DFT results

Compound	Symmetry	Theory	Result
Mg3Bi	Pm-3m, cubic	r2SCAN	absorptive part of the interband relative permittivity at 3 eV 14; absorptive part of the interband relative permittivity at 5 eV 2.7
Mg3GaSn2	C2/c, monoclinic	r2SCAN	absorptive part of the interband relative permittivity at 0.5 eV 120; absorptive part of the interband relative permittivity at 0.75 eV 68; absorptive part of the interband relative permittivity at 1 eV 45; absorptive part of the interband relative permittivity at 1.25 eV 40; absorptive part of the interband relative permittivity at 1.5 eV 37; absorptive part of the interband relative permittivity at 2 eV 33
BaNiIrSi2	I-4m2, tetragonal	r2SCAN	absorptive part of the interband relative permittivity at 3 eV 9.2; absorptive part of the interband relative permittivity at 5 eV 6.1
Hf3TaSb	C2/m, monoclinic	r2SCAN	absorptive part of the interband relative permittivity at 3 eV 16; absorptive part of the interband relative permittivity at 5 eV 13
Au3InSn	P21/m, monoclinic	r2SCAN	absorptive part of the interband relative permittivity at 3 eV 8.6; absorptive part of the interband relative permittivity at 5 eV 4.6
Sr2RhPdBi4	Amm2	r2SCAN+rVV10	absorptive part of the interband relative permittivity at 3 eV 9.3; absorptive part of the interband relative permittivity at 5 eV 7.1
W3Rh5	Amm2, orthorhombic	r2SCAN	absorptive part of the interband relative permittivity at 3 eV 29; absorptive part of the interband relative permittivity at 5 eV 12
Pd5Ga6	Immm, orthorhombic	r2SCAN	absorptive part of the interband relative permittivity at 0.5 eV 94; absorptive part of the interband relative permittivity at 0.75 eV 72; absorptive part of the interband relative permittivity at 1 eV 43; absorptive part of the interband relative permittivity at 1.25 eV 29; absorptive part of the interband relative permittivity at 1.5 eV 22; absorptive part of the interband relative permittivity at 2 eV 15
Zr6Rh7Ga16	Fm-3m, cubic	r2SCAN	absorptive part of the interband relative permittivity at 0.5 eV 55; absorptive part of the interband relative permittivity at 0.75 eV 32; absorptive part of the interband relative permittivity at 1 eV 31; absorptive part of the interband relative permittivity at 1.25 eV 25; absorptive part of the interband relative permittivity at 1.5 eV 21; absorptive part of the interband relative permittivity at 2 eV 24
Ca3YIn4	P4/mmm	r2SCAN	absorptive part of the interband relative permittivity at 3 eV 8.8; absorptive part of the interband relative permittivity at 5 eV 5.0
Ti5Sn	P-62m, hexagonal	r2SCAN	absorptive part of the interband relative permittivity at 0.5 eV 44; absorptive part of the interband relative permittivity at 0.75 eV 40; absorptive part of the interband relative permittivity at 1 eV 43; absorptive part of the interband relative permittivity at 1.25 eV 36; absorptive part of the interband relative permittivity at 1.5 eV 34; absorptive part of the interband relative permittivity at 2 eV 21
HfAu4Al2	R-3m	r2SCAN	absorptive part of the interband relative permittivity at 3 eV 10; absorptive part of the interband relative permittivity at 5 eV 6.2
Hf4Ru3Ir	I4/mmm, tetragonal	r2SCAN	absorptive part of the interband relative permittivity at 3 eV 16; absorptive part of the interband relative permittivity at 5 eV 13
CuSbSe3	Cmc21, orthorhombic	r2SCAN+rVV10	absorptive part of the interband relative permittivity at 3 eV 8.0; absorptive part of the interband relative permittivity at 5 eV 9.4
Sc6CSb2	Fm-3m, cubic	r2SCAN	absorptive part of the interband relative permittivity at 3 eV 11; absorptive part of the interband relative permittivity at 5 eV 10
NbRhAs2	Pnma, orthorhombic	r2SCAN	absorptive part of the interband relative permittivity at 0.5 eV 62; absorptive part of the interband relative permittivity at 0.75 eV 40; absorptive part of the interband relative permittivity at 1 eV 31; absorptive part of the interband relative permittivity at 1.25 eV 20; absorptive part of the interband relative permittivity at 1.5 eV 18; absorptive part of the interband relative permittivity at 2 eV 18
Zr2GaBi3	P-4m2, tetragonal	r2SCAN	absorptive part of the interband relative permittivity at 0.5 eV 35; absorptive part of the interband relative permittivity at 0.75 eV 26; absorptive part of the interband relative permittivity at 1 eV 26; absorptive part of the interband relative permittivity at 1.25 eV 17; absorptive part of the interband relative permittivity at 1.5 eV 20; absorptive part of the interband relative permittivity at 2 eV 20
La3Ni2Al3	Cmcm, orthorhombic	r2SCAN	absorptive part of the interband relative permittivity at 0.5 eV 88; absorptive part of the interband relative permittivity at 0.75 eV 54; absorptive part of the interband relative permittivity at 1 eV 40; absorptive part of the interband relative permittivity at 1.25 eV 31; absorptive part of the interband relative permittivity at 1.5 eV 24; absorptive part of the interband relative permittivity at 2 eV 19
Ta2NiSi2	C2/m	r2SCAN	absorptive part of the interband relative permittivity at 0.5 eV 65; absorptive part of the interband relative permittivity at 0.75 eV 46; absorptive part of the interband relative permittivity at 1 eV 38; absorptive part of the interband relative permittivity at 1.25 eV 31; absorptive part of the interband relative permittivity at 1.5 eV 25; absorptive part of the interband relative permittivity at 2 eV 19
MnCo2	Cmcm, orthorhombic	r2SCAN	absorptive part of the interband relative permittivity at 0.5 eV 38; absorptive part of the interband relative permittivity at 0.75 eV 32; absorptive part of the interband relative permittivity at 1 eV 26; absorptive part of the interband relative permittivity at 1.25 eV 27; absorptive part of the interband relative permittivity at 1.5 eV 23; absorptive part of the interband relative permittivity at 2 eV 21
Ag2AuSb	P4/mmm	r2SCAN	absorptive part of the interband relative permittivity at 0.5 eV 23; absorptive part of the interband relative permittivity at 0.75 eV 12; absorptive part of the interband relative permittivity at 1 eV 9.8; absorptive part of the interband relative permittivity at 1.25 eV 17; absorptive part of the interband relative permittivity at 1.5 eV 20; absorptive part of the interband relative permittivity at 2 eV 19
La3Rh2Al4	C2/m, monoclinic	r2SCAN	absorptive part of the interband relative permittivity at 0.5 eV 62; absorptive part of the interband relative permittivity at 0.75 eV 44; absorptive part of the interband relative permittivity at 1 eV 41; absorptive part of the interband relative permittivity at 1.25 eV 33; absorptive part of the interband relative permittivity at 1.5 eV 29; absorptive part of the interband relative permittivity at 2 eV 17
La4AuBr5	C2/m, monoclinic	r2SCAN+rVV10	absorptive part of the interband relative permittivity at 0.5 eV 18; absorptive part of the interband relative permittivity at 0.75 eV 8.9; absorptive part of the interband relative permittivity at 1 eV 7.2; absorptive part of the interband relative permittivity at 1.25 eV 6.1; absorptive part of the interband relative permittivity at 1.5 eV 6.1; absorptive part of the interband relative permittivity at 2 eV 4.1
NiBi4	P4/nbm, tetragonal	r2SCAN+rVV10	absorptive part of the interband relative permittivity at 0.5 eV 92; absorptive part of the interband relative permittivity at 0.75 eV 66; absorptive part of the interband relative permittivity at 1 eV 57; absorptive part of the interband relative permittivity at 1.25 eV 41; absorptive part of the interband relative permittivity at 1.5 eV 39; absorptive part of the interband relative permittivity at 2 eV 30